Simulation summary

Within r²SCAN+rVV10, W(CO)6 adsorbate on Si(110) with a complete Si–H termination layer (molecular adsorption, coverage 0.80 nm⁻²) is found to have a shortest adsorbate-surface O(ads)···Si(surf) contact (non-bonded) of 3.52 angstrom.